Computed values

| formula | symmetry | method | remark | total energy with respect to the Cmme structure [meV atom⁻¹] |
|---|---|---|---|---|
| TiMo | #221 | PBEsol | doubtful: it includes the strain energy of another functional's geometry | -20.34 |
| NbW | R-3m | r2SCAN | doubtful: it includes the strain energy of another functional's geometry | 492.6 |